Calculated properties

gaseous RuMe(CO), name: carbonyl(methyl)ruthenium / G0W0@ωB97X-D3(BJ)//ωB97X-D3(BJ) (remark: not checked against measurements) / binding energy of the occupied level numbered 13 from the HOMO, degenerate sets counted once: 21.5 eV / binding energy of the occupied level numbered 14 from the HOMO, degenerate sets counted once: 33.4 eV
gaseous Mo(NtBu)(NMe2)2, name: (tert-butylimido)bis(dimethylamido)molybdenum / G0W0@ωB97X-D3(BJ)//ωB97X-D3(BJ) (remark: not checked against measurements; a ground state's spin is unsure) / binding energy of the occupied level numbered 13 from the HOMO, degenerate sets counted once: 13.8 eV / binding energy of the occupied level numbered 14 from the HOMO, degenerate sets counted once: 15.0 eV / binding energy of the occupied level numbered 15 from the HOMO, degenerate sets counted once: 15.1 eV / binding energy of the occupied level numbered 16 from the HOMO, degenerate sets counted once: 15.4 eV / binding energy of the occupied level numbered 17 from the HOMO, degenerate sets counted once: 15.5 eV / binding energy of the occupied level numbered 18 from the HOMO, degenerate sets counted once: 16.1 eV
gaseous HfCp2, name: bis(cyclopentadienyl)hafnium / G0W0@ωB97X-D3(BJ)//ωB97X-D3(BJ) (remark: not checked against measurements; a ground state's spin is unsure) / binding energy of the occupied level numbered 13 from the HOMO, degenerate sets counted once: 22.4 eV / binding energy of the occupied level numbered 14 from the HOMO, degenerate sets counted once: 26.7 eV / binding energy of the occupied level numbered 15 from the HOMO, degenerate sets counted once: 38.2 eV / binding energy of the occupied level numbered 16 from the HOMO, degenerate sets counted once: 39.0 eV
gaseous Mo(CO)5(CNMe), name: pentacarbonyl(methyl isocyanide)molybdenum / G0W0@ωB97X-D3(BJ)//ωB97X-D3(BJ) (remark: not checked against measurements) / binding energy of the occupied level numbered 13 from the HOMO, degenerate sets counted once: 18.8 eV / binding energy of the occupied level numbered 14 from the HOMO, degenerate sets counted once: 18.9 eV / binding energy of the occupied level numbered 15 from the HOMO, degenerate sets counted once: 25.4 eV / binding energy of the occupied level numbered 16 from the HOMO, degenerate sets counted once: 30.2 eV / binding energy of the occupied level numbered 17 from the HOMO, degenerate sets counted once: 34.1 eV
gaseous WOI2, name: diiodooxotungsten / G0W0@ωB97X-D3(BJ)//ωB97X-D3(BJ) (remark: not checked against measurements) / binding energy of the occupied level numbered 13 from the HOMO, degenerate sets counted once: 13.9 eV / binding energy of the occupied level numbered 14 from the HOMO, degenerate sets counted once: 14.1 eV / binding energy of the occupied level numbered 15 from the HOMO, degenerate sets counted once: 21.3 eV / binding energy of the occupied level numbered 16 from the HOMO, degenerate sets counted once: 28.8 eV
gaseous Mo(PF3)2, name: bis(trifluorophosphine)molybdenum / G0W0@ωB97X-D3(BJ)//ωB97X-D3(BJ) (remark: not checked against measurements; a ground state's spin is unsure) / binding energy of the occupied level numbered 13 from the HOMO, degenerate sets counted once: 18.1 eV / binding energy of the occupied level numbered 14 from the HOMO, degenerate sets counted once: 18.6 eV / binding energy of the occupied level numbered 15 from the HOMO, degenerate sets counted once: 21.8 eV / binding energy of the occupied level numbered 16 from the HOMO, degenerate sets counted once: 37.4 eV / binding energy of the occupied level numbered 17 from the HOMO, degenerate sets counted once: 38.9 eV
gaseous GeCl3(NMe2), name: trichloro(dimethylamino)germane / G0W0@ωB97X-D3(BJ)//ωB97X-D3(BJ) (remark: not checked against measurements) / binding energy of the occupied level numbered 13 from the HOMO, degenerate sets counted once: 21.2 eV / binding energy of the occupied level numbered 14 from the HOMO, degenerate sets counted once: 23.5 eV / binding energy of the occupied level numbered 15 from the HOMO, degenerate sets counted once: 25.1 eV / binding energy of the occupied level numbered 16 from the HOMO, degenerate sets counted once: 26.1 eV / binding energy of the occupied level numbered 17 from the HOMO, degenerate sets counted once: 28.4 eV
gaseous SnH2(iPr), name: dihydrido(isopropyl)tin / G0W0@ωB97X-D3(BJ)//ωB97X-D3(BJ) (remark: not checked against measurements) / binding energy of the occupied level numbered 13 from the HOMO, degenerate sets counted once: 16.5 eV / binding energy of the occupied level numbered 14 from the HOMO, degenerate sets counted once: 19.2 eV / binding energy of the occupied level numbered 15 from the HOMO, degenerate sets counted once: 22.4 eV / binding energy of the occupied level numbered 16 from the HOMO, degenerate sets counted once: 24.8 eV